According to HSE06+D3, NaLi3B4C4 (#164) has a computed VBM–CBM gap of 1.80 eV.
At the r2SCAN+rVV10 level, a MgZn2Cl6(10-12) slab (#162) shows a specific surface energy of 0.22 J m⁻².
At the r2SCAN level, Sc3Hf4NbN8 (#123) shows a magnetic moment of 0.00 μB per atom.
According to r2SCAN, MgRu (#129) has a magnetic moment of 0.00 μB per atom.
According to r2SCAN+rVV10, BaBe2N2 (I4/mcm) has a formation energy per atom of -1.19 eV per atom.
According to r2SCAN, Ca2MnAsN (#123) has a D_calc of 3.99 g/cm3, an E_compound − E_competing phases of 10 meV atom⁻¹ and a cohesive energy of 4.09 eV per atom.
At the r2SCAN level, a SrBeF4(100) slab (#63) shows an ionization energy of 9.14 eV.
At the r2SCAN+rVV10 level, the (20-21) surface of Ir3Pt7Ge2 (P3m1) shows a specific surface energy of 1.87 J m⁻².
According to PBEsol, an AcNi2As2(010) slab (#62) (spin-paired calculation) has a work function Φ of 3.91 eV.
At the r2SCAN+rVV10 level, CdSnAs2 (#55) shows a formation energy per atom of -0.13 eV per atom. In the lab, CdSnAs2 (I-42d) shows a formation enthalpy of -60.7 kJ/mol.
At the r2SCAN level, half-Heusler HfCoSb (#216) shows a D_calc of 10.89 g/cm3, an E_compound − E_competing phases of -258 meV atom⁻¹ and a cohesive energy of 5.24 eV per atom.
At the HSE06 level, KTl3Cr2V2Cl10F2 (P1) shows a computed VBM–CBM gap of 3.38 eV.